Calculations on CdC6O4N10H8 [C2/c] with r2SCAN+rVV10 yield a shear modulus of 8 GPa and a Young modulus of 21 GPa.
With HSE06, we obtain for a neutral O vacancy in Tl2ZrGe3O9 [P63/m] (O-rich) a formation energy of 3.41 eV.
With r2SCAN+rVV10, we obtain for Sb4SiSe7(0001) [P-3m1] a surface energy per unit area of 0.16 J/m².
Calculations on RaMo(PO4)2 [P-1] with r2SCAN+U yield a volume of 14.7 Å3/atom.
With r2SCAN+rVV10, we obtain for SnGe2Si [I-42d] a calculated smallest valence-to-conduction band separation at the same k-point of 0.73 eV.
Calculations on PrZr6Sb7O24 [P1] with r2SCAN (remark: 4f levels left out) yield a calculated electronic band gap of 3.13 eV.
Calculations on Sr2AlSbO6 [I4/m] with r2SCAN yield an E_ST (hole) of 0.232 eV and an ε_STH − ε_VBM of 1.10 eV.
With r2SCAN, we obtain for the (111) facet of titanium silicide Ti2Si3 [Pmmn] a surface energy per unit area of 1.66 J/m².